Simulation summary

crystal, functional, remark, reaction enthalpy at 298 K [kJ/mol]
gas-phase reaction cyclo[CH(SiCl3)CHCHCHCH] → Cp + SiCl3, RPBE//PBE0-D3(BJ), not checked against measurements, 242.2